Q: What does GGA-PBEsol give for the (010) surface of La2Mo2C3 (C2/m) (3.4 Å film)?
A: The electronic DOS in a window of about ±0.2 eV centered on the Fermi energy is 0.789 states/eV per atom.

Task: estimate the GGA-PBEsol result for a (110)-oriented Ni₄Si surface (I4/m) (11.5-Å-thick slab) (remark: doubtful: the average over energy may be far from the value at the Fermi level itself, and can even change the other way).
Answer: electronic DOS in a window of about ±0.2 eV centered on the Fermi energy 1.339 states/eV per atom

Task: estimate the r²SCAN result for a (112̄0)-oriented Au₂Nb surface (P6/mmm) (9.2-Å-thick slab).
Answer: electronic DOS in a window of about ±0.2 eV centered on the Fermi energy 0.942 states/eV per atom

Task: estimate the HISS result for a (100)-oriented MoV₈ surface (I4/mmm) (8.9-Å-thick slab).
Answer: electronic DOS in a window of about ±0.2 eV centered on the Fermi energy 0.737 states/eV per atom

Task: estimate the HSEsol result for a (111)-oriented L12 Tl₃Yb surface (10.9-Å-thick slab) (remark: doubtful).
Answer: electronic DOS in a window of about ±0.2 eV centered on the Fermi energy 0.440 states/eV per atom

Q: What does r²SCAN give for BaGa₂IrPt (P4/nmm)?
A: The electronic DOS in a window of about ±0.2 eV centered on the Fermi energy is 0.419 states/eV per atom.

Q: What does HISS give for a (110) film of Ta3W (about 9 Å thick)?
A: The electronic DOS in a window of about ±0.2 eV centered on the Fermi energy is 0.833 states/eV per atom.

Q: What does r²SCAN give for a (112̄0)-oriented C₂N₂Nb₃Ta surface (P6̄m2) (4.5-Å-thick slab)?
A: The electronic DOS in a window of about ±0.2 eV centered on the Fermi energy is 0.666 states/eV per atom.

Q: What does LDA give for PtIn2 (Fm-3m)?
A: The electronic DOS in a window of about ±0.2 eV centered on the Fermi energy is 0.381 states/eV per atom and the avg. Fermi velocity vF is 11.33 10⁵ m/s.

Task: estimate the GGA-PBEsol result for the (110) surface of Y8C4Bi (C2/m) (10.4 Å film).
Answer: electronic DOS in a window of about ±0.2 eV centered on the Fermi energy 0.808 states/eV per atom

Q: What does GGA-PBEsol give for MnP-type NiSi (Pnma)?
A: The electronic DOS in a window of about ±0.2 eV centered on the Fermi energy is 0.265 states/eV per atom.

Q: What does r²SCAN give for the (101) surface of Au5Ag4Ge (P4/mmm) (8.6 Å film)?
A: The electronic DOS in a window of about ±0.2 eV centered on the Fermi energy is 0.312 states/eV per atom.

Task: estimate the GGA-PBEsol result for a (110)-oriented MnRhTe surface (F4̄3m) (8.6-Å-thick slab).
Answer: electronic DOS in a window of about ±0.2 eV centered on the Fermi energy 0.465 states/eV per atom, spin polarization P close to the Fermi level 89.02 % and maximum local spin moment 3.925 μ_B

Q: What does WC give for a (010)-oriented Ag₃BiCd₂O₆ surface (C2/m) (10.1-Å-thick slab)?
A: The electronic DOS in a window of about ±0.2 eV centered on the Fermi energy is 0.268 states/eV per atom.

Task: estimate the HSEsol result for a (101̄0)-oriented Au₂NiSc₃ surface (P3̄m1) (12.1-Å-thick slab).
Answer: electronic DOS in a window of about ±0.2 eV centered on the Fermi energy 0.554 states/eV per atom

Task: estimate the HSE06+D3(BJ) result for Ti2STe3 (Pm).
Answer: electronic DOS in a window of about ±0.2 eV centered on the Fermi energy 0.208 states/eV per atom

Q: What does BLYP give for a (010)-oriented CaCuIn₂ surface (Cmcm) (5.3-Å-thick slab) (remark: doubtful: the average over energy may be far from the value at the Fermi level itself, and can even change the other way)?
A: The electronic DOS in a window of about ±0.2 eV centered on the Fermi energy is 0.600 states/eV per atom.

Q: What does HSE06 give for the (010) surface of Fe3Al2 (Fdd2) (9.2 Å film)?
A: The electronic DOS in a window of about ±0.2 eV centered on the Fermi energy is 0.326 states/eV per atom, the spin polarization P close to the Fermi level is -12.34 % and the maximum local spin moment is 2.940 μ_B.

Q: What does r²SCAN give for a (100)-oriented Au₃Cu₂Pd₃ surface (Immm) (5.9-Å-thick slab)?
A: The electronic DOS in a window of about ±0.2 eV centered on the Fermi energy is 0.540 states/eV per atom.

Q: What does LDA give for a (001)-oriented MoNb₂ surface (I4/mmm) (4.9-Å-thick slab)?
A: The electronic DOS in a window of about ±0.2 eV centered on the Fermi energy is 0.870 states/eV per atom.

Task: estimate the LDA result for the (100) surface of Sc2AlSi2 (P4/mbm) (19.6 Å film).
Answer: electronic DOS in a window of about ±0.2 eV centered on the Fermi energy 0.467 states/eV per atom

Q: What does BLYP give for a (100)-oriented GeIrMg surface (P4/nmm) (10.2-Å-thick slab)?
A: The electronic DOS in a window of about ±0.2 eV centered on the Fermi energy is 0.422 states/eV per atom.

Q: What does GGA-PBEsol give for a (010)-oriented Mn₆PdRh₅ surface (Cmmm) (19.1-Å-thick slab)?
A: The electronic DOS in a window of about ±0.2 eV centered on the Fermi energy is 0.856 states/eV per atom, the spin polarization P close to the Fermi level is 48.17 % and the maximum local spin moment is 3.861 μ_B.

Task: estimate the HSE06 result for Ag₄Cu (P4/mmm).
Answer: electronic DOS in a window of about ±0.2 eV centered on the Fermi energy 0.239 states/eV per atom